Computed values

r2SCAN+rVV10 run on CsSn2Br5 (space group I4/mcm) finished: formation energy = -1.18 eV atom⁻¹
r2SCAN+U run on monoclinic GeO9V3 (space group Cc, #9) finished: formation energy = -2.19 eV atom⁻¹
r2SCAN+U run on Na2UF6 (space group P-3) finished: formation energy = -3.62 eV atom⁻¹
r2SCAN run on LuScO3 (space group Pnma) finished: formation energy = -3.82 eV atom⁻¹
r2SCAN+rVV10 run on gamma′-GaSe (space group R-3m) finished: formation energy = -0.67 eV atom⁻¹ [lab value: GaSe (phase not stated): formation enthalpy -35 kcal/mol (298 K, combustion calorimetry)]
r2SCAN+rVV10 run on rhombohedral NaSe2Y (space group R-3m, #166) finished: formation energy = -2.00 eV atom⁻¹
r2SCAN run on CuPtRhS4 (space group Imma) finished: formation energy = -0.55 eV atom⁻¹
r2SCAN run on rhombohedral Na3VO4·3H2O (space group R3, #146) finished: formation energy = -1.68 eV atom⁻¹
r2SCAN+rVV10 run on orthorhombic GeS2Se2Sr2 (space group Ama2, #40) finished: formation energy = -1.60 eV atom⁻¹
r2SCAN+rVV10 run on rhombohedral AsHgP (space group R3m, #160) finished: formation energy = 0.06 eV atom⁻¹
r2SCAN run on Heusler GaNi2Ta finished: formation energy = -0.37 eV atom⁻¹
r2SCAN run on NiV2Se4 (space group C2/m) finished: formation energy = -0.81 eV atom⁻¹